Simulation summary

HSE06 run on C on Si's site with added H near the interface of nitrided SiO2 on the polar faces of 4H-SiC, 0.7 Å into the 4H-SiC from interface 1, the Si face, (0001), of 4H-SiC against nitrided SiO2 (remark: one site in one model; the passivant doesn't stay bonded at the defect) finished: total spin moment in charge state +1 = 0.00 Bohr magnetons
HSE06 run on V_N–O complex near the Al2O3/Al0.25Ga0.75N(0001) interface, 1.5 Å into the Al0.25Ga0.75N from interface 1, the Ga face, (0001), of Al0.25Ga0.75N against Al2O3 (remark: one site in one model) finished: total spin moment in charge state 0 = 1 Bohr magnetons, minimum bond length at the O atom (O–Al bond), charge state 0 = 1.828 Å, intrinsic atomic orbital (IAO) partial charge of O in charge state 0 = -0.77 e, largest atomic Hirshfeld spin population, on Ga, charge state 0 = 0.27 Bohr magnetons